Computed values

Calculations on largely disordered Be3Pt in contact with amorphous ZrO2 with r²SCAN (remark: a learned potential made the glass) yield a work function of the parted electrode of 4.265 eV and a unrelaxed work of separation of 3.541 J/m².

Calculations on Pnnm CuSe2(101) on R3c Ag3AsS3(11-20) with r²SCAN+rVV10 yield a shortest distance across of 2.54 Å and an interface dipole of -0.18 eV.

Calculations on rhombohedral NaLuS2(10-14) covered by monoclinic Ni3Sn4(100) with r²SCAN+rVV10 yield a shortest distance across of 2.17 Å and an interface dipole of 0.51 eV.

With r²SCAN+rVV10 with HSE06 band edges, we obtain for the hexagonal WN(10-10)/zircon-type TaBO4(110) contact (remark: this method failed a lab check: a barrier's change between two metals on one substrate) an electron barrier of 1.09 eV and a hole barrier of 4.20 eV.